{"compound": "CuAgHgSnSe4", "space_group": "#82", "method": "r2SCAN meta-GGA", "formation energy per atom [eV per atom]": -0.32}
{"compound": "In2Ga3PAs4", "space_group": "#160", "method": "DFT (PBEsol)", "formation energy per atom [eV per atom]": -0.25}
{"compound": "CsRbPdH4 (cesium rubidium palladium hydride)", "space_group": "#47", "method": "r2SCAN meta-GGA", "remark": "doubtful", "orientationally averaged effective hole mass (harmonic average) [m_e]": 0.967}
{"compound": "CuInSiS4", "space_group": "I-4", "system": "+1% biaxial strain in the (001) plane", "method": "r²SCAN+D4", "E_strained − E_unstrained [meV atom⁻¹]": 0.578, "mean in-plane stress (negative in compression) [GPa]": 0.428}
{"compound": "LaNiZnSi (lanthanum nickel zinc silicide)", "space_group": "#160", "method": "r2SCAN meta-GGA", "density ρ [g/cc]": 6.381, "avg. NN distance r_NN [Å]": 2.573, "cell parameter a [Å]": 4.051, "unit-cell edge length c [Å]": 15.99, "mean Si-site bond distance (CN = 6) [Å]": 2.443}
{"compound": "Rb2AuCuSe2 (rubidium gold copper selenide)", "space_group": "#12", "system": "constrained to the Rb2AuCuTe2 lattice", "method": "PET-OMAD-S (machine-learned potential)", "remark": "without LO-TO splitting", "highest optical phonon frequency at Γ [cm⁻¹]": 297}
{"compound": "ZrNbAl4 intermetallic", "space_group": "#216", "method": "PET-OMat-S (machine-learned potential)", "remark": "without LO-TO splitting", "highest optical phonon frequency at Γ [cm⁻¹]": 505}
{"compound": "Pd5Ni intermetallic", "space_group": "#123", "method": "BEEF-vdW", "elastic stiffness coefficient c13 [GPa]": 129.6, "elastic stiffness coefficient c33 [GPa]": 183.5, "elastic stiffness coefficient c44 [GPa]": 79.61, "largest single-site spin moment (m_max) [Bohr magnetons]": 0.935, "polycrystalline Poisson's ratio ν (Hill average)": 0.336, "longitudinal acoustic velocity (polycrystalline average) [km/s]": 4.498}
{"compound": "SbSeCl", "space_group": "#12", "system": "+3% biaxial strain in (100), no Poisson relaxation", "method": "rVV10", "E_strained − E_unstrained [meV atom⁻¹]": 8.528, "mean in-plane stress (negative in compression) [GPa]": 1.495}
{"compound": "NbW2B6", "space_group": "R-3m", "method": "PET-MAD-S 1.6 (machine-learned potential)", "formation energy per atom [eV per atom]": -0.32}
{"compound": "Sc2SbBi", "space_group": "#194", "method": "r2SCAN meta-GGA", "volume [Å^3/atom]": 26.5}
{"compound": "BaAg2Sn2 intermetallic", "space_group": "#139", "system": "+1.5% biaxial strain in (100), no Poisson relaxation", "method": "TM", "near-Fermi-level density of states (DOS, window half-width ≈ 0.2 eV) [states/eV per atom]": 0.374, "E_strained − E_unstrained [meV atom⁻¹]": 4.296, "mean in-plane stress (negative in compression) [GPa]": 1.931}